HfN2O6F2 [P-3m1]
functional: TASK
remark: doubtful
hole eff. mass (directional harmonic avg.): 2.427 m_e